Computed values

| Crystal | Space group | Theory | Result |
|---|---|---|---|
| F<sub>5</sub>HgIn | Pmmm | HSE06 | V/N 17.2 Å^3/atom |
| TaIrGe | Pnma | PBE | magnetic moment 0.00 μ_B/atom |
| C<sub>4</sub>MoTa<sub>3</sub>W | R3m | PBE | V/N 11.7 Å^3/atom |
| NiMnO3 | Cmmm | r2SCAN+U | formation energy per atom -1.52 eV/atom |
| Lu<sub>2</sub>MoO<sub>6</sub> | I4<sub>1</sub>/acd | r²SCAN | D<sub>calc</sub> 8.16 g/cc; cohesion energy 6.62 eV/atom |
| Co<sub>3</sub>Mn<sub>2</sub>Sc | R3m | r²SCAN | maximum magnetic moment on an individual atom 3.84 Bohr magnetons; saturation magnetisation μ_0M_s 1.65 T; Fermi-level spin polarization magnitude 21 %; E(lowest non-FM order) − E(FM) 78 meV per magnetic atom |
| AlCu<sub>3</sub>Pa<sub>2</sub> | P6<sub>3</sub>/mmc | r²SCAN | maximum magnetic moment on an individual atom 0.67 Bohr magnetons; saturation magnetisation μ_0M_s 0.23 T; Fermi-level spin polarization magnitude 23 %; E(lowest non-FM order) − E(FM) 13 meV per magnetic atom |
| Cl<sub>6</sub>Cs<sub>2</sub>HgMn | P4/mmm | r²SCAN | D<sub>calc</sub> 4.31 g/cc; formation energy with respect to competing phases 14 meV atom⁻¹; cohesion energy 2.97 eV/atom |